- Ba₂ClN [R-3m, rhombohedral]: HSEsol calculated bandgap 1.77 eV
- Ga₁₁Zn₃Zr₄ [Pmmm, orthorhombic]: PBE E_form -0.41 eV/atom
- CsO₃Pa [P6₃/mmc, hexagonal]: r2SCAN atomic volume 20.2 Å³ per atom
- Cu₂O₃Pd [Ama2, orthorhombic]: r2SCAN E_form -0.73 eV/atom
- CoI₁₀Y₆ [P-1, triclinic]: r2SCAN+U+rVV10 magnetization M 0.00 μB per atom
- CdGeLi₂Se₄ [I-4, tetragonal]: HSEsol magnetization M 0.00 μB per atom
- CaB2C6 [Amm2]: r2SCAN ρ 2.16 g/cc, energy relative to competing phases 49 meV/atom, cohesive energy 6.88 eV/atom
- B₂LaOs₂ [Fddd, orthorhombic]: r2SCAN magnetization M 0.00 μB per atom
- Be₃O₁₃P₄ [P1, triclinic]: r2SCAN E_form -2.55 eV/atom
- AlCr₂O₈Tl [C2/m, monoclinic]: r2SCAN+rVV10 E_form -2.07 eV/atom
- AgReO4 [I41/a]: HSE06 calculated bandgap 3.41 eV
- Ca₂La₂Li₂Te₅ [Imm2, orthorhombic]: PBE E_form -1.39 eV/atom